Computed values

## polar orthorhombic hafnium(IV) oxide in #29, C_O-Zr_Hf complex, charge +1, spin 1/2, on the O site with 4 Hf at a mean 2.18 Å, about C1 symmetry, nucleus: Hf with 7 O at 2.03 to 2.25 Å, 4.51 Å from the atom with the most spin
r2SCAN on HSE06 geometries results
remark: the electron may be partly the host's own
integrated spin magnetization in the atom's Voronoi volume: 0.005 electrons

## Zr(CH3)Cl3 adsorbed on Al-terminated D023-ZrAl3(110)
r2SCAN+rVV10//rev-vdW-DF2 results
remark: the same calculation in rev-vdW-DF2 missed its lab check
ΔE_form (ref. Zr(s), CH4(g), HCl(g), H2(g)): -6.27 eV

## gas-phase oxidative addition Rh(EtCp) + CH3CH2I → Rh(C2H5)(EtCp)I
ωB97X-D3(BJ) results
Hirshfeld charge of the rhodium atom in the product: 0.33 e

## IrAl in Pm-3m, Li migration by the vacancy mechanism, on Al's site, paired with a vacancy of Al
RPBE on r2SCAN geometries results
remark: not checked against measurements; may not be converged with the cell's size
vacancy–solute binding energy, positive for attraction: -0.28 eV

## ZnSe (zinc monoselenide), Si_Zn, charge state +2, free-carrier scattering neglected
HSE06 (partly with r2SCAN force constants) + T-matrix and Boltzmann transport results
remark: the same calculation in r2SCAN missed its lab check on dopants that give free carriers; the defect's scattering is probably a little low
kL (300 K, defect conc. 1e17 cm⁻³): 17.5 W/(m·K)
phononic thermal conductivity at 300 K with 1 × 10¹⁸ defects per cubic centimeter: 17.4 W/(m·K)
kL (300 K, defect conc. 1e19 cm⁻³): 16.7 W/(m·K)
lattice thermal conductivity at 300 K for a defect concentration of 1 × 10²⁰ cm⁻³: 12.7 W/(m·K)
κ_lat(300 K) at a defect concentration of 1×10²¹ cm⁻³: 6.67 W/(m·K)

## anatase (titanium(IV) oxide), F_O-Y_Ti complex, charge +1, spin 1/2, about C2v symmetry, nucleus: O with 2 Ti at 2.13 to 2.14 Å and 1 Y at 2.33 Å, with the most spin
PBEsol on HSE06 geometries results
remark: a lower, rearranged state exists
isotropic ¹⁷O hyperfine constant A_iso: -26.4 MHz
¹⁷O anisotropic hfi parameter (A∥ − a)/2: -103 MHz
¹⁷O CQ: -10.9 MHz
integrated spin magnetization in the atom's Voronoi volume: 0.715 electrons

## diamond (Fd-3m structure) in which thallium substitutes for 1.56% of the carbon atoms (2.8×10²¹ impurities per cubic centimeter), non-SOC calculation, ordered array of neutral impurities, host at its undoped r2SCAN lattice constants
LAK on r2SCAN geometries results
remark: not checked against measurements; the valence band edge is ill-defined
calculated second-lowest minority-spin in-gap impurity band, mean energy above the VBM: 1.38 eV
calculated E_min − E_VBM of the second-lowest minority-spin in-gap impurity band: 1.24 eV
calculated top edge of the second-lowest spin-minority impurity band in the band gap relative to the valence band maximum: 1.66 eV
band filling of the second-lowest minority-channel impurity band inside the gap: 52 %
Tl share of the second-lowest minority-spin impurity band in the gap: 27 %
projection of the second-lowest minority-spin in-gap impurity band onto the atoms adjacent to Tl: 37 %

## GaP (gallium monophosphide), diffusion of interstitial beryllium, path: the lowest for long-range travel, charge +2
r²SCAN results
remark: not checked against measurements
activation energy for migration under hydrostatic strain, volume change -1.5%: 0.964 eV
activation energy for migration under hydrostatic strain, volume change +1.5%: 0.980 eV
Em at -2% biaxial (001) in-plane strain, most favourable orientation: 0.938 eV
activation energy for migration in the most favorable orientation, uniaxially stressed along [110] to -1% strain: 0.951 eV
activation energy for migration in the most favorable orientation, uniaxially stressed along [110] to +1% strain: 0.953 eV

## amorphous InGaO_x (In/Ga = 1/1), O atom (bonded to 3 In and 1 Ga; 2.42 Å from the defect) at interstitial H (charge -1; as H on metal; nearest metals Ga at 1.6 Å, In at 2.0 Å, Ga at 2.7 Å, In at 2.7 Å and Ga at 3.3 Å)
r²SCAN results
remark: such values missed their lab check; a learned potential made the glass; usually not the lowest form at this charge
¹⁷O quadrupolar coupling constant C_Q: 1.47 MHz
asymmetry parameter of the nuclear quadrupole interaction: 0.16

## Ru(chd)(CO)2 adsorbed on Al/Ru-terminated RuAl(110), chd: 1,3-cyclohexadiene
rev-vdW-DF2 results
closest Ru(ads)–Al(surf) contact: 2.51 angstrom
shortest bond from adsorbate Ru to surface Ru: 2.71 angstrom
closest C(ads)–Ru(surf) contact: 1.96 angstrom
r_max(Ru–C), adsorbate-internal bonds: 2.25 angstrom
d_max(C-C) within the adsorbate: 1.53 angstrom
d(C–O) in the adsorbate: 1.19 angstrom

## amorphous CaMgSi2O6, reaction Mg-O + NH3 → Mg-NH2 + H-O of one molecule with one Mg-O bond, at one 2.19 Å bond picked as typical, with the attacked Mg bonded to 6 O, and the leaving O to 1 Si, 2 Mg and 1 Ca at angles of 93°, 113° and 138° to the bond, before the molecule comes
r2SCAN+rVV10 results
remark: a learned potential made the glass
net Bader charge of the magnesium atom under attack: 1.70 e
atoms-in-molecules (AIM) net charge of the leaving oxygen: -1.63 e

## MgZnSe2 (magnesium zinc selenide) in #115, Hf_Mg, ordered alloy, elemental reference states for all atomic chemical potentials
r2SCAN+rVV10 with HSE06 band edges results
remark: not checked against measurements
defect formation energy E^f for a mid-gap Fermi level: 1.07 eV
thermodynamically stable charge state at EF = E_VBM + Eg/2: 2 e

## CH2 on Rh(111) in the presence of preadsorbed EtCp (1.9 ligands/nm²), simulation cell of 1.57 nm² in the surface plane
r2SCAN+rVV10//rev-vdW-DF2 results
remark: the same calculation in rev-vdW-DF2 missed its lab check on clean surfaces; the slab's lower magnetic state isn't used
formation energy referenced to gas-phase CH4 and H2: 0.86 eV

## hydroxylated monoclinic ZrO2(-111), with 4.5 bridging OH per nm², reaction O-Zr(NMe2)3* → O-ZrH(NMe2)2* + MeN=CH2 (β-hydride elimination; following O-H* + Zr(NMe2)4 → O-Zr(NMe2)3* + HNMe2; the grafted Zr is bonded to two O of the surface), periodic cell with a 1.33 nm² cross section
rev-vdW-DF2//r2SCAN+rVV10 results
remark: not checked against measurements
activation energy Ea: 1.83 eV
reverse barrier from the adsorbed products: 0.17 eV
overall Ea (max. rise from any state to a later state, incl. desorption): 2.41 eV

## HfF4(100) with an extra HfF4 formula unit, reaction HfI* + F* + HI(g) → HfI2* + HF(g) at the added Hf atom (originally bonded to 6 F), lateral cell area of 1.52 nm²
HSE06-D3(BJ)//r2SCAN+rVV10 results
remark: not checked against measurements
reaction energy for uptake of the ligand: 0.22 eV

## H2PO4⁻ attack on a Hf(OH)3-OHf(OH)3 cluster representing HfO2 with Hf–O bond rupture in aqueous medium, 1 M etchant, 3 more waters treated explicitly, bond from the metal to the incoming group forms first
r2SCAN-D4/SMD//B3LYP-D4 results
remark: this method missed its lab check; the metal has fewer neighbors than in many solids, so may react far more easily than its film; the metal may hold too few waters; ωB97M-V's barriers on metals are below measured ones; forms with a further bridge, which can be much lower, were left out
ΔG‡ at 25 °C (maximum rise in G from the reactants or any prior minimum): 39.1 kJ/mol
log10(k_Eyring/s⁻¹) per bond at 25 °C with 1 mol/L etchant: 5.9

## adsorbate-free β-Ga2O3(010), surface Ga atom (bonded to 3 O, and to I of the adsorbate; 0.1 Å below the adsorbate-free surface's top heavy atom; one of 2 alike) beside reacted SiH2I2 (split into SiH2 (on O) and 2 × I (on Ga)), adsorbate coverage of 0.73 per nm²
PBEsol ΔSCF on r2SCAN+rVV10 geometries results
remark: its lab check passed, but had no case like this; the surface is metastable, as it has a lower form; other products may be lower
Ga 2p3/2 BE shift from the substrate signal: 0.44 eV

## β-Si3N4(0001) with 6.0 NH2 and 6.0 NH per nm², etch step (*N)2Si(OH)2 + H3PO4(g) → (*N)Si(OH)2(OPO(OH)2)···*NH (H3PO4 adding across the Si-N back bond; once the site has reacted with 1 H2O; the site also has a dative bond to *NH2), 1.50 nm² cell
ωB97M-V//r2SCAN+rVV10 results
remark: not checked against measurements; other bonds change too
energy change of reaction from isolated reactants to product, best site found: -2.09 eV

## HF2⁻ attack on a Si(OH)3-Ge(GeH3)3 cluster representing SiGe with Si–Ge bond rupture in aqueous medium, 3 extra explicit H2O, [etchant] = 1 M, associative pathway
ωB97M-V/SMD//B3LYP-D4 results
remark: this method missed its lab check; the change with temperature is unreliable; ωB97M-V's barriers for Ge and SiGe are far above those from measured etch rates
ΔG‡ at 80 °C (maximum rise in G from the reactants or any prior minimum): 62.1 kJ/mol
log10(k_Eyring/s⁻¹) per bond at 80 °C with 1 mol/L etchant: 3.7

## interstitial H near the interface of amorphous Y2O3 on amorphous SiO2, 3.8 Å into the amorphous Y2O3 from interface 1, bonded to 1 O at charge +2, bonded to 3 Y at charge -1
HSE results
remark: one site in one model; includes a wider rearrangement of the stack; the H stays a proton, with its electrons on the stack's own atoms; not converged with the cell's size; its depth differs with its charge; this method missed its lab check
U_eff = E(q+1) + E(q−1) − 2E(q) at q = 0: -1.78 eV

## elementary step Al(CH3)2Cl* → Al(CH3)2* + Cl* on Al3Sc(111) (Al/Sc termination, Sc precoverage 10.3 nm⁻²), simulation cell of 1.16 nm² in the surface plane
optB88-vdW//rev-vdW-DF2 results
remark: the same calculation in rev-vdW-DF2 missed its lab check on clean surfaces' barriers; the surface itself rearranges; the program warned about an electronic state; an adsorbed state may be short-lived; it may split as it lands; no saddle was found on the path
proposed-path barrier height above the adsorbed initial state: 0.16 eV

## hydroxylated (111) surface of bixbyite-type In2O3 with a bridging OH coverage of 3.4 nm⁻², C atom (in C4H10Ga; bonded to 2 H, C and Ga; C-C 1.53 Å, C-Ga 1.97 Å) of the adsorbed product of the step O-H* + GaEt3 → O-GaEt2* + C2H6, adsorbate coverage of 0.56 per nm²
r2SCAN+rVV10 results
remark: the product may have lower forms
shortest C–H bond length: 1.09 angstrom
distance from C to its farthest bonded H neighbor: 1.10 angstrom
z coordinate relative to the highest non-hydrogen atom of the slab without adsorbate: 2.0 angstrom

## amorphous Al2O3 between TaN(001) electrodes, model's 3 Ta atoms bonded to six N and two Ta in the electrode in a stack
PBEsol on r2SCAN geometries results
remark: atoms' shifts narrowly missed their lab check; one small model of the interface; the stack has a lower, rebuilt form
average Ta 4f core-level shift in the initial-state approximation, relative to the mean binding energy inside the electrode: -0.39 eV
minimum initial-state contribution to the Ta 4f binding-energy shift, measured from the mean line inside the electrode: -0.53 eV
maximum initial-state Ta 4f binding energy minus the mean value inside the electrode: -0.30 eV

## amorphous phase of InGaZnO4, reaction In-O + H2S → In-SH + H-O of one molecule with one In-O bond, at one 2.07 Å bond picked for a low transition state and for a low product, with the attacked In bonded to 5 O, and the leaving O to 1 Zn, 2 Ga and 1 In at angles of 93°, 117° and 129° to the bond
r2SCAN+rVV10 results
remark: this method missed its lab check on reaction energies; a learned potential made the glass; other bonds change too; the search is unsure in glasses with a metal; the molecule splits at another bond first; the attacked bond doesn't fully break
energy of reaction from the separated gas molecule and glass, negative when energetically favored: -0.43 eV